Simulation summary

dimerized Ge(100)-(2×1) surface saturated with one H atom per dimer atom, reaction Ge-H* + Si2H6 → Ge-SiH2(SiH3)* + H2, A = 1.28 nm² per cell by r²SCAN+rVV10 (remark: other bonds change too) → H-H separation at the saddle point (bond formed in the reaction) 0.81 Å, Si–Ge separation at the saddle point for the bond that forms 3.84 Å, Ge–H separation at the saddle point for the bond that breaks 2.27 Å, Si–H separation at the saddle point for the bond that breaks 2.00 Å, lower bound on the imaginary frequency of the transition state 266 1/cm, zero-point energy correction to the transition-state energy relative to the separated reactants 0.00 eV